* BN [P-6m2], freestanding sheet, number of layers: 2: r2SCAN (remark: doubtful) IP 6.09 eV